We ran HSE06 on MgCdSSe (space group No. 8) and found that its volume per atom is 26 Å³ per atom.